bare α-Al2O3(0001), reaction Al(dmae)* + Hdmae(g) → Al(dmae)2* + H* (on O) (dmae = 2-dimethylaminoethoxide) at a top Al atom (originally bonded to 3 O), 1.37 nm² cell | rev-vdW-DF2//r2SCAN+rVV10 (remark: not checked against measurements; crowded by its periodic images) | reaction energy of the ligand's uptake -3.16 eV
a-HfO2 surface, F surface density 6.7 nm⁻², reaction Hf* + F* + SiI4(g) → HfI* + SiFI3(g) at a top Hf atom (originally bonded to 5 F and 1 O), A = 1.19 nm² per surface cell | ωB97M-V//r2SCAN+rVV10 (remark: not checked against measurements; one patch of a glass that a learned potential made; the surface is metastable, as it has a lower form) | reaction energy of the ligand's uptake -0.36 eV